DFT results

According to GW (G0W0 from PBE), ordered Ge0.5Si0.5O2 (No. 65) (+1.6% uniaxial strain along [100]) has a calculated direct band gap of 5.432 eV.